Calculated properties

rev-vdW-DF2//r2SCAN+rVV10 predicts that Rh(100) slab, initially bare, with N surface coverage of 10.5 atoms per square nanometre (1.15 nm² cell) (remark: a rebuilt layer, which a real surface needn't reach; r2SCAN+rVV10 missed its lab check on level shifts; r2SCAN+rVV10's magnetism here may be an artefact) has a surface work function of 5.70 eV and a work function change upon surface modification of 0.32 eV. DFT-r2SCAN predicts that migration of the He interstitial in WC (tungsten carbide) (space group P-6m2) (at the highest saddle for diffusion in three dimensions, He next to 1 C and 2 W, host C displaced off the lattice sites) has a partial charge on helium from Bader analysis of -0.10 e and a volume of the He atom's Bader basin of 3.2 Å3. PBEsol on r2SCAN+rVV10 geometries gives a short-circuited Mo(110)/ZrO2(001)/Mo(110) capacitor with a polar Pca2_1 film (8 cation planes thick, bcc Mo strained to fit the film, abrupt single-domain model, polarization counted from cubic fluorite, with 1/2 H added for each outermost cation at its top interface, polarized toward the top interface) (remark: the same calculation in HSE06 missed its lab check) a Φn (P pointing away from the interface) of 1.18 eV, an electron barrier Φe at the interface with positive bound polarization charge of 1.11 eV, a p-type Schottky barrier with polarisation pointing away from the interface of 2.67 eV and a hole Schottky barrier height with polarization pointing toward the interface of 2.74 eV. r2SCAN+rVV10 predicts that an In atom (in C2H6In; bonded to 2 C, and to 2 O of the surface) of the adsorbed product of the step O-H* + InMe3 → O-InMe2* + CH4 on O-terminated TiN(111) (1 ML of O on the sites of the next N layer, with H on one third of the O atoms) (coverage 1.08 per nm²) (remark: an idealized termination; the product may have lower forms) has an internuclear distance of the indium-carbon bond of 2.15 Å, a smallest r(In–O) to a substrate atom of 2.25 Å, a d_max(In–O) to the surface of 2.31 Å and a z coordinate relative to the highest non-hydrogen atom of the slab without adsorbate of 1.8 Å. PBEsol ΔSCF on r2SCAN+rVV10 geometries gives an O atom (in OH; bonded to H, and to 2 Hf of the surface) of reacted H2O (split into OH (on Hf) and H (on N)) on aminated monoclinic HfO2(001), with 3.8 bridging NH2 and 3.8 bridging OH per nm² (coverage 0.95 per nm²) (remark: its lab check passed, but had no case like this; the surface is metastable, as it has a lower form; other products may be lower) an O 1s BE (vs. E_vac of the adsorbate-free surface, one-point calibration to experiment) of 535.91 eV and an O 1s core-level shift with respect to the substrate line of 1.10 eV. DFT-PBEsol gives anatase-phase TiO2 in which 4 Mg and 8 Sb replace Ti atoms in a cell of 12 formula units (lowest arrangement found, stress-free, space group Cm, the ideal anatase cell's axes a ≤ b) (remark: not checked against measurements; includes local shifts around the defects) a point-charge polarization with formal ionic charges of 2.5 μC/cm2. RPBE//rev-vdW-DF2 gives the dissociation of adsorbed CH3N(CH3)CH2CH2 into adsorbed N(CH3)2 and C2H4 on the Al-terminated Ni2Al3(10-11) surface an activation energy from the adsorbed reactant of 1.14 eV. DFT-HSE06 predicts that B on Ga's site next to Zn on Ga's site in wurtzite GaN (space group P63mc) (in its lowest form at each charge) (remark: not checked against measurements) has a Fermi level above EV at which the stable charge state changes between 0 and -1, for a hydrostatic volume change of -1.5% of 0.469 eV, a Fermi level above EV at which the stable charge state changes between 0 and -1, for a hydrostatic volume change of +1.5% of 0.719 eV, a thermodynamic transition level ε(0/-1) relative to the valence band maximum under -2% biaxial strain in the (001) plane of 0.203 eV, a thermodynamic transition level ε(0/-1) relative to the valence band maximum under +2% biaxial strain in the (001) plane of 0.883 eV, an ε(0/-1) − E_VBM for the lowest-energy orientation under [100] uniaxial stress at -1% strain of 0.517 eV and an ε(0/-1) − E_VBM for the lowest-energy orientation under [100] uniaxial stress at +1% strain of 0.642 eV. r2SCAN+rVV10 predicts that the reaction Si-C + HBr → Si-Br + H-C of one molecule with one Si-C bond in Si32C16O48H32 model of organosilicate glass (SiCOH) in which one bridge in four is CH2 (at one 1.84 Å bond picked as typical, with the attacked Si bonded to 3 O and 1 C, and the leaving C to 2 H and 2 Si at angles of 110°, 110° and 110° to the bond) (remark: the glass is a bond-switching model) has a zero-point vibrational energy correction for the pre-reactive complex with respect to the separated molecule and glass of 0.04 eV, a zero-point correction to ETS, with the free gas and the empty glass as reference of 0.08 eV and a ZPE-corrected minus uncorrected reaction energy (both measured from the free gas and the empty glass) of 0.15 eV. r2SCAN + one-dimensional multiphonon theory with HSE06 coupling gives a Fe_Zr center in monoclinic ZrO2 (space group P21/c) (net spin 6 μB at charge +2 and 5 μB at charge +1) (remark: the spin is unsure; one charge would lose its carrier to a band; the host also self-traps holes; from an extrapolated curve; such values missed their lab check badly, and real capture can be far faster) a direct NMP hole capture cross section, 300 K, charge state +1 of 3.9e-22 cm². DFT-PBEsol predicts that AlN (aluminum nitride) (space group F-43m) (in shear on (111) along [-1-12], other stresses relaxed) (remark: past the first instability in r2SCAN) has a shear stress based on instantaneous area at a shear strain γ of 21% of 24.1 GPa, a shear stress based on instantaneous area at a shear strain γ of 24.5% of 27.8 GPa, a shear stress based on instantaneous area at a shear strain γ of 28% of 30.5 GPa, a shear stress based on instantaneous area at a shear strain γ of 31.5% of 32.2 GPa, a shear stress based on instantaneous area at a shear strain γ of 35% of 32.6 GPa and a shear stress based on instantaneous area at a shear strain γ of 38.5% of 31.8 GPa. r2SCAN with half a core hole gives an O atom (of a hydroxyl; neighbours Ga at 1.86 Å (which has 4 O), In at 2.09 Å (6 O); H at 1.034 Å; 1.03 Å from the defect) at interstitial H (charge +1; as a hydroxyl; nearest metals Ga at 2.5 Å, Ga at 2.5 Å, In at 2.6 Å, Ga at 2.7 Å and In at 3.1 Å) in amorphous indium gallium zinc oxide with an atomic ratio of In:Ga:Zn = 2:2:1 (1 eV broadening, energy scale calibrated to ZnO's measured peak) (remark: not checked against measurements; a learned potential made the glass) a cross section at the 1st of 3 maxima in the O K-edge NEXAFS spectrum of 0.97 Mb, an oxygen K-edge photoabsorption cross section at peak 2 of 3 of 1.10 Mb and a σ_abs at the 3rd of 3 O K-edge peaks of 1.18 Mb. transition-state theory with Eckart tunneling on r2SCAN-D4//ωB97X-D3(BJ) gives Ir(hfac)(CO)2 + CH4 → IrH(hfac)(CH3)(CO)2 (gas phase, oxidative addition) (hfac: hexafluoroacetylacetonate) (remark: the same calculation in ωB97M-V missed its lab check on rates; may be far slower at low pressure) a log10 rate constant (cm3 molecule-1 s-1, 100 °C, high-P limit) of -32.4, a log10 rate constant (cm3 molecule-1 s-1, 200 °C, high-P limit) of -28.1, a log10 rate constant (cm3 molecule-1 s-1, 300 °C, high-P limit) of -25.3 and a log10 rate constant (cm3 molecule-1 s-1, 400 °C, high-P limit) of -23.3. HISS predicts that B on C's site next to a vacancy of C in 4H-SiC (space group P63mc) (on the quasi-cubic site of C and the quasi-cubic site of C, net spin 0 μB at charge +1 and 1 μB at charge 0) (remark: this method missed its lab check) has an E(+1/0) - E_VBM of 2.31 eV and an E_CBM - E(+1/0) of 1.37 eV. rev-vdW-DF2 predicts that the transition state for C diffusion into Ni/Si-terminated NiSi(010) (axes b < a < c, 1.7 C atoms/nm², between its most stable site on the surface and that up to 2.15 Å deep) (remark: the saddle leads to a state with a displaced host atom) has a frequency ν of the softer of the two C vibrations perpendicular to the diffusion path, host held fixed of 389 cm^-1 and a C local vibrational mode (LVM) frequency, higher of two normal to the migration path, host frozen of 693 cm^-1. binary-encounter-Bethe (BEB) theory on G0W0 levels//ωB97X-D3(BJ) gives gaseous NbBr5 (name: niobium pentabromide) (remark: not checked against measurements) a total electron-impact ionization cross section at 12 eV of 1.45 Å², a total electron-impact ionization cross section at 15 eV of 6.09 Å², a total electron-impact ionization cross section at 20 eV of 13.0 Å², a total electron-impact ionization cross section at 30 eV of 20.9 Å², a total electron-impact ionization cross section at 50 eV of 25.9 Å² and a total electron-impact ionization cross section at 70 eV of 26.1 Å².